1. Al3Sc thermal ALD recipe (pulse 1: Sc(Me-amd)3, pulse 2: AlH(CH3)2, starting surface: Al/Sc-terminated Al3Sc(111)), doses: 10 Pa for 2 s then 100 Pa for 10 s, with 5 s purges, Me-amd: N,N'-dimethylacetamidinate: a mean-field microkinetic model on rev-vdW-DF2 (worse than guessing on published processes) (remark: this model missed its lab check; the precursor already loosens a ligand as it lands; the model has no sink for the precursor's carbon, so any that stays limits growth; the cycles deposit an excess of the co-reactant's metal, with solid C favoured; the co-reactant alone keeps depositing its own metal) net Al deposition per ALD cycle at 400 °C 600000 atoms/nm², net Sc deposition per ALD cycle at 400 °C 0.00 atoms/nm²
2. TiI4/AlI3/H2 thermal ALD of Al3Ti (dosed in that order) on Al-terminated Al3Ti(110), doses: 10 Pa for 2 s then 100 Pa for 10 s then 100 Pa for 10 s, with 5 s purges: a mean-field microkinetic model on RPBE//rev-vdW-DF2 (worse than guessing on published processes) (remark: this model missed its lab check; etching; that may be false, as this functional puts deposition too far uphill; the amount may depend on the film's assumed reach) net Al deposition per ALD cycle at 200 °C -4.8 atoms/nm², net Ti deposition per ALD cycle at 200 °C -1.6 atoms/nm², net Al deposition per ALD cycle at 300 °C -11 atoms/nm², net Ti deposition per ALD cycle at 300 °C -3.8 atoms/nm², net Al deposition per ALD cycle at 400 °C -11 atoms/nm², net Ti deposition per ALD cycle at 400 °C -3.8 atoms/nm²
3. Co2(CO)8/purge/Al(N(CH3)2)3/purge/H2/purge sequence for thermal ALD of CoAl on Al/Co-terminated CoAl(110), doses: 10 Pa for 2 s then 100 Pa for 10 s then 100 Pa for 10 s, with 5 s purges: a mean-field microkinetic model on optB88-vdW//rev-vdW-DF2 (worse than guessing on published processes) (remark: this model missed its lab check; growth from the precursor alone may be false; the model has no sink for the precursor's carbon, so any that stays limits growth; unlimited, CVD-like growth from an endless supply of gas, off the film's composition, with solid C favoured) net Al deposition per ALD cycle at 100 °C 0.00 atoms/nm², net Co deposition per ALD cycle at 100 °C 16 atoms/nm², net Al deposition per ALD cycle at 200 °C 5.1 atoms/nm², net Co deposition per ALD cycle at 200 °C 12000 atoms/nm², net Al deposition per ALD cycle at 300 °C 170 atoms/nm², net Co deposition per ALD cycle at 300 °C 170000 atoms/nm²
4. thermal atomic layer deposition of RhAl from RhCl3, followed by Al(CH3)2Cl and then H2, on the mixed Al/Rh-terminated RhAl(110) surface, doses: 10 Pa for 2 s then 100 Pa for 10 s then 100 Pa for 10 s, with 5 s purges: a mean-field microkinetic model on rev-vdW-DF2 (worse than guessing on published processes) (remark: this model missed its lab check; growth from the precursor alone may be false; saturation is unsure, as dense layers rebuild the surface; self-limited growth, with solid C favoured; growth may be false, as a reactant would probably just condense) net Al deposition per ALD cycle at 100 °C 4.1 atoms/nm², net Rh deposition per ALD cycle at 100 °C 4.1 atoms/nm²
5. thermal ALD of Al3Ta on Al-terminated Al3Ta(110) from TaI5, then Al(CH3)3, doses: 10 Pa for 2 s then 100 Pa for 10 s, with 5 s purges: a mean-field microkinetic model on optB88-vdW//rev-vdW-DF2 (worse than guessing on published processes) (remark: this model missed its lab check; growth from the precursor alone may be false; saturation is unsure, as dense layers rebuild the surface; no growth of Al3Ta; that may be false, as this functional puts deposition too far uphill; not yet steady) net Al deposition per ALD cycle at 100 °C -0.039 atoms/nm², net Ta deposition per ALD cycle at 100 °C 0.020 atoms/nm²
6. Al-terminated TiAl(110) surface (γ phase) exposed in turn to Ti(C6H6)2, Al(CH3)2Cl and H2 during thermal ALD of TiAl, doses: 10 Pa for 2 s then 100 Pa for 10 s then 100 Pa for 10 s, with 5 s purges: a mean-field microkinetic model on rev-vdW-DF2 (worse than guessing on published processes) (remark: this model missed its lab check; the model has no sink for the precursor's carbon, so any that stays limits growth; saturation is unsure, as dense layers rebuild the surface; no growth of TiAl, with solid C favoured; that may be false, as this functional puts deposition too far uphill; the co-reactant alone keeps depositing its own metal; not yet steady) net Al deposition per ALD cycle at 300 °C 0.66 atoms/nm², net Ti deposition per ALD cycle at 300 °C 0.00 atoms/nm²
7. thermal ALD of RuAl on Al-terminated RuAl(100) from Ru(Me-amd)2(CO)2, then Al(N(CH3)2)3, then H2, doses: 10 Pa for 2 s then 100 Pa for 10 s then 100 Pa for 10 s, with 5 s purges, Me-amd: N,N'-dimethylacetamidinate: a mean-field microkinetic model on rev-vdW-DF2 (worse than guessing on published processes) (remark: this model missed its lab check; depends on steps whose barriers are unknown; growth from the precursor alone may be false; the precursor already loosens a ligand as it lands; the model has no sink for the precursor's carbon, so any that stays limits growth; the cycles deposit an excess of the co-reactant's metal, with solid AlN favoured; the co-reactant alone keeps depositing its own metal) net Al deposition per ALD cycle at 300 °C 7.5 atoms/nm², net Ru deposition per ALD cycle at 300 °C 0.00 atoms/nm²
8. thermal ALD of IrAl on Al/Ir-terminated IrAl(110) using Ir(acac)3 followed by Al(C2H5)3, doses: 10 Pa for 2 s then 100 Pa for 10 s, with 5 s purges, acac: acetylacetonate: a mean-field microkinetic model on r2SCAN+rVV10//rev-vdW-DF2 (worse than guessing on published processes) (remark: this model missed its lab check; the model has no sink for the precursor's carbon, so any that stays limits growth; no growth of IrAl, with solid Al2O3 favoured; that may be false, as this functional puts deposition too far uphill) net Al deposition per ALD cycle at 100 °C 0.00 atoms/nm², net Ir deposition per ALD cycle at 100 °C 0.00 atoms/nm², net Al deposition per ALD cycle at 200 °C 0.00 atoms/nm², net Ir deposition per ALD cycle at 200 °C 0.00 atoms/nm²